delafossite CuInO2 (R-3m), +1% biaxial strain in the (10-10) plane, other dimensions held
functional: PET-OMat-S (machine-learned potential)
lowest q = 0 optical phonon frequency ν_opt (minus sign if imaginary): 124.1 cm-1